{"formula": "zinc blende ZnS with Cd on 4.17% of the cation sites", "case": "stress-free, one quasi-random Zn46Cd2S48 cell", "xc": "PBEsol", "remark": "not checked against measurements", "energy referenced to the wurtzite polymorph [meV per formula unit]": -5.3}
{"formula": "rock salt-type ZnO:Li,Al (8.33% Li, 8.33% Al, relative to all cations)", "case": "zero pressure, one Zn40Li4Al4O48 SQS", "xc": "r2SCAN", "remark": "the same calculation in r2SCAN+rVV10 missed its lab check", "energy referenced to the wurtzite polymorph [meV per formula unit]": 130.9}
{"formula": "zinc blende Zn0.67Mg0.33O with S on 4.17% of the anion sites", "case": "zero pressure, one Zn32Mg16O46S2 SQS", "xc": "HSE06 on r²SCAN+rVV10 geometries", "remark": "not checked against measurements", "energy referenced to the wurtzite polymorph [meV per formula unit]": 30.0}
{"formula": "strontium and germanium co-doped zinc blende AlN, 8.33 at.% Sr and 8.33 at.% Ge on the cation sublattice", "case": "zero pressure, one Al40Sr4Ge4N48 SQS", "xc": "r2SCAN", "remark": "not checked against measurements", "energy referenced to the wurtzite polymorph [meV per formula unit]": 27.4}
{"formula": "AlN, layered hexagonal, buckling suppressed by constraint, cation-site dopants Sr (8.33%) and Zr (8.33%)", "case": "zero pressure, one Al40Sr4Zr4N48 SQS", "xc": "HSE06 on r²SCAN+rVV10 geometries", "remark": "not checked against measurements", "energy referenced to the wurtzite polymorph [meV per formula unit]": 256.0}
{"formula": "zb-AlN:Y with Y on 25% of cation sites", "case": "zero pressure, one Al36Y12N48 SQS", "xc": "PBEsol", "remark": "not checked against measurements", "energy referenced to the wurtzite polymorph [meV per formula unit]": 20.9}
{"formula": "lithium and tantalum co-doped zinc blende AlN, 12.5 at.% Li and 12.5 at.% Ta on the cation sublattice", "case": "zero pressure, one Al36Li6Ta6N48 SQS", "xc": "r2SCAN", "remark": "not checked against measurements", "energy referenced to the wurtzite polymorph [meV per formula unit]": -12.2}
{"formula": "layered hexagonal polymorph of Al0.75Sc0.25N (kept unbuckled) containing 2.08% calcium in its cation sublattice and 2.08% oxygen in its anion sublattice", "case": "zero pressure, one Al35Sc12CaN47O SQS", "xc": "r²SCAN+rVV10", "remark": "not checked against measurements", "energy referenced to the wurtzite polymorph [meV per formula unit]": 120.8}
{"formula": "AlN, layered hexagonal, buckling suppressed by constraint, cation-site dopants Zn (25%) and Sn (25%)", "case": "zero pressure, one Al24Zn12Sn12N48 SQS", "xc": "r2SCAN", "remark": "not checked against measurements", "energy referenced to the wurtzite polymorph [meV per formula unit]": 302.3}
{"formula": "AlN, layered hexagonal, buckling suppressed by constraint, cation-site dopants Li (16.7%) and P (16.7%)", "case": "zero pressure, one Al32Li8P8N48 SQS", "xc": "r²SCAN+rVV10", "remark": "not checked against measurements", "energy referenced to the wurtzite polymorph [meV per formula unit]": 211.0}
{"formula": "GaN, layered hexagonal, buckling suppressed by constraint, cation-site dopants Sr (8.33%) and Hf (8.33%)", "case": "zero pressure, one Ga40Sr4Hf4N48 SQS", "xc": "LDA", "remark": "not checked against measurements", "energy referenced to the wurtzite polymorph [meV per formula unit]": 368.2}
{"formula": "rock salt Al0.75Sc0.25N with Ca on 4.17% of the cation sites and Hf on 4.17% of the cation sites", "case": "stress-free, one quasi-random Al32Sc12Hf2Ca2N48 cell", "xc": "HSE06 on r²SCAN+rVV10 geometries", "remark": "the same calculation in r2SCAN+rVV10 missed its lab check", "energy referenced to the wurtzite polymorph [meV per formula unit]": 150.3}